Simulation summary

(001)-oriented polar orthorhombic Hf$_{0.5}$Zr$_{0.5}$O$_2$ (space group Pca2_1) between short-circuited (0001)-oriented rhenium electrodes, 8 cation planes thick, ordered alloy, hcp Re strained to fit the film, abrupt single-domain model, polarization counted from cubic fluorite, at the interface that the polarization points away from
functional: r2SCAN+rVV10
remark: not checked against measurements; the electrode is strained by up to 5.5%
areal density of contacts from the film's Zr to the electrode's Re: 15.1 per nm²
shortest length of contacts from the film's Zr to the electrode's Re: 3.01 Å
mean length of contacts from the film's Zr to the electrode's Re: 3.34 Å